TlTeS (P1, No. 1) by MS1 (remark: doubtful) => electron effective mass 0.31 m_e
BaSeI (Immm, No. 71) by PBEsol+D3 (remark: doubtful) => electron effective mass 0.93 m_e
Pb4Cd2Se3S3 (C2, No. 5) by TASK => electron effective mass 0.25 m_e
Ag2ZnHfTe4 (I-42m, No. 121) by DFT (r2SCAN) => electron effective mass 0.53 m_e
Fr2SnCl4 (I4/mmm) by HISS => electron effective mass 0.28 m_e
SrPb2SnTe4 (P4/mmm, No. 123) by mBEEF => electron effective mass 0.14 m_e
ZrGeO4 (Cmmm) by vdW-DF-cx => electron effective mass 0.34 m_e
GeSiS2Se2 (C2, No. 5) by WC => electron effective mass 0.73 m_e